{"formula": "Mg5B3O9F", "sg": "Cm", "xc": "GGA-PBEsol", "cell volume per atom [Å^3/atom]": 9.7}
{"formula": "Al2MgS2Se2", "sg": "C2, No. 5", "xc": "GGA-PBEsol", "isotropic aggregate V_S [km/s]": 2.493, "θ_D from the mean sound velocity [K]": 291.3}
{"formula": "C10H6Se2", "sg": "P-1, No. 2", "case": "+1% biaxial strain in the (001) plane", "xc": "r²SCAN+D3(BJ)", "E(ε) − E(0) [meV per atom]": 0.203, "avg. in-plane stress (+ = tension) [GPa]": 0.252}
{"formula": "GeO3Si", "sg": "P2/c, No. 13", "case": "on the lattice of SnSiO3", "xc": "DD-RSH-CAM", "calculated bandgap [eV]": 5.77}
{"formula": "CrPPd", "sg": "P-62m, No. 189", "case": "spins up-up-down", "xc": "rVV10", "density of states within about 0.2 eV of the Fermi energy [states/eV per atom]": 0.739, "electron spin polarization in an energy window around E_F [%]": -6.65, "largest on-site spin moment [μB]": 2.778, "relative energy (ferromagnetic start = 0) [meV per Cr atom]": 146.8}
{"formula": "GeO4Zr", "sg": "R-3m, No. 166", "case": "on the lattice of ZrTiO4", "xc": "r²SCAN+rVV10", "calculated smallest direct gap [eV]": 2.113}
{"formula": "Fe5Si", "sg": "P-62m, No. 189", "case": "-0.5% biaxial strain in the (0001) plane", "xc": "MACE-MPA-0 (machine-learned potential)", "cell volume per atom [Å^3/atom]": 11.3}
{"formula": "CuIr3Ni3", "sg": "Cm, No. 8", "xc": "SevenNet-l3i5 (machine-learned potential)", "heat of formation [eV atom⁻¹]": 0.03}
{"formula": "Ag9Zn", "sg": "P4/m, No. 83", "xc": "SevenNet-0 (machine-learned potential)", "Hill shear modulus [GPa]": 14.12, "VRH Young's modulus [GPa]": 40.22, "second-order elastic constant C11 [GPa]": 105.0, "second-order elastic constant C12 [GPa]": 78.61, "second-order elastic constant C13 [GPa]": 81.91, "second-order elastic constant C33 [GPa]": 98.41}
{"formula": "Co4PtNi3", "sg": "C2/m", "case": "-1.5% biaxial strain in the (100) plane", "xc": "MACE-MPA-0 (machine-learned potential)", "E(ε) − E(0) [meV per atom]": 8.113, "avg. in-plane stress (+ = tension) [GPa]": -7.707}
{"formula": "CGe11Si2", "sg": "R3m", "xc": "GFN1-xTB (tight binding)", "density of states within about 0.4 eV of the Fermi energy [states/eV per atom]": 0.116}
{"formula": "Ba3SSe2", "sg": "Immm", "case": "+1.5% shear strain between [001] and [100]", "xc": "HSE", "calculated bandgap [eV]": 2.89}
{"formula": "TaCuSi", "sg": "P63/mmc", "xc": "optB86b-vdW", "density of states within about 0.2 eV of the Fermi energy [states/eV per atom]": 0.304}
{"formula": "BaCo2Si", "sg": "P63/mmc", "case": "-1.2% biaxial strain in the (0001) plane", "xc": "HSE", "calculated bandgap [eV]": 0.00}
{"formula": "Ag2MgSe4Sn", "sg": "I-4, No. 82", "xc": "HSE", "electron effective mass [m_0]": 0.14}
{"formula": "AgMnF3", "sg": "Pm-3m", "xc": "LDA", "density of states within about 0.2 eV of the Fermi energy [states/eV per atom]": 0.214, "electron spin polarization in an energy window around E_F [%]": 69.96, "largest on-site spin moment [μB]": 3.943, "Hill shear modulus [GPa]": 21.34, "VRH Young's modulus [GPa]": 60.19, "second-order elastic constant C11 [GPa]": 166.9}
{"formula": "Co2Cu2In3Sb3", "sg": "P3m1, No. 156", "xc": "GGA-PBEsol", "minimum optical phonon frequency ω_min at the Γ point (imaginary modes negative) [1/cm]": 51.60}
{"formula": "GaLaPdSi", "sg": "Cmcm, No. 63", "xc": "GGA-PBEsol", "density of states within about 0.2 eV of the Fermi energy [states/eV per atom]": 0.525, "Hill shear modulus [GPa]": 50.33, "VRH Young's modulus [GPa]": 129.4, "Poisson's ratio from the Hill-averaged bulk and shear moduli": 0.285, "longitudinal sound velocity v_l (polycrystalline) [km/s]": 4.857, "isotropic aggregate V_S [km/s]": 2.661}
{"formula": "GaH6Ti", "sg": "R-3m, No. 166", "xc": "r²SCAN", "heat of formation [eV atom⁻¹]": 0.26}
{"formula": "C4N4O4Sn", "sg": "P21/c, No. 14", "xc": "optB88-vdW", "calculated smallest direct gap [eV]": 4.154}
{"formula": "AlMnNiRh", "sg": "Pmmm, No. 47", "xc": "LDA", "heat of formation [eV atom⁻¹]": -0.40}
{"formula": "Au4CuIn4", "sg": "I-42m, No. 121", "xc": "HSE", "cell volume per atom [Å^3/atom]": 20.7}
{"formula": "Al5Co4Ir", "sg": "P4/mmm, No. 123", "xc": "LDA", "cell volume per atom [Å^3/atom]": 11.5}
{"formula": "BiCdPb3", "sg": "P21/m, No. 11", "xc": "SevenNet-l3i5 (machine-learned potential)", "remark": "doubtful: it relaxed to a cell whose proportions differ from the given one's by over 8%", "cell volume per atom [Å^3/atom]": 31.0}